DFT results

formula  symmetry  system  theory  computed bandgap [eV]  expt.
ordered Ba0.5Ca0.5AgAs  P-3m1  +1.5% uniaxial strain along [11-20], other dimensions held  DFT-r2SCAN  0.16  -
Sc2Cu2S5  P4_2/m  -  HSEsol  0.00  -
Fe4CoPd3B4  Amm2  -  DFT-r2SCAN  0.00  -
Sn2MnSe3S3  Cm  +1.5% biaxial strain in the (001) plane, other dimensions held  rVV10  0.00  -
ordered Cd0.125Hg0.125Zn0.75Te  Cm  +3% uniaxial strain along [010], other dimensions held  DFT-HSE06  1.39  -
ordered W0.75Mo0.25Se1.5Te0.5  Pmm2  -  DFT (LDA)  0.82  -
LiCd2GaSe3S  Cm  Cm order with 67% unlike pairs  DFT-HSE06  2.46  -
SiN2  Pa-3  +2.4% uniaxial strain along [001]  DFT-r2SCAN  5.60  -
W2CoAl3  R-3m  -1.5% biaxial strain in the (0001) plane  DFT (LDA)  0.00  -
PtCd7  Fm-3m  -  DFT (LDA)  0.00  -
C14H4S12  P-1  at 6 GPa  optB88-vdW  0.63  -
CoPdNi3  Imm2  +2.4% uniaxial strain along [001]  PBEsol+DMFT  0.00  -
C4H4N6S2  C2/c  at 4 GPa  DSH  5.99  -
TiMnAu4Zn2  P4/mmm  -  mBEEF  0.00  -
Ni3HgAlGa  Pmmm  +1% biaxial strain in the (001) plane  DFT-r2SCAN  0.00  -
Zr3TiO8  I-42m  -  optB88-vdW  3.49  -
ordered Hf0.5Zr0.5Si2C3  Cm  +1% biaxial strain in the (001) plane  DFT-HSE06  1.20  -
Hf2Sn3S4Se6  P3m1  +0.75% biaxial strain in the (0001) plane  HSE06+D3(BJ)  1.22  -
SbAl4N2As3  I-4m2  -  DFT-HSE06  0.00  -
lutetium tantalate  Cmc2_1  -  DFT-HSE06  5.06  -
MnCo2Fe8  C2/m  -  DFT-r2SCAN  0.00  -
lanthanum bismuthide  Fm-3m  -  HISS  0.00  band gap 0 eV (NaCl type, a metal, no gap)
pyrite-type GeN2  -  -3% uniaxial strain along [111], other dimensions held  GW (G0W0@r2SCAN)  4.37  -
C6H14N2  P2_1/c  -  r2SCAN+D3(BJ)  4.92  -
Ti6Co5Ni  Immm  -  r2SCAN+rVV10  0.00  -
Cu7Au2  P-31m  -  rMS-RPBEl  0.00  -
niobium dicarbide  P6/mmm  -  DFT-HSE06  0.00  -
Co2ZrSi2  I4/mmm  -1.5% biaxial strain in the (100) plane  v2-sregTM  0.00  -
MgCl2  -  sheet  WC  6.32  -
ordered PbS0.75Te0.25  C2/m  -  revM06  2.20  -
C14H14Cl2HgN2O  P-1  -  DD-r2SCANH  4.30  -
Fe3CoNi8  Cmmm  +1.5% biaxial strain in the (001) plane  r2SCAN+rVV10  0.00  -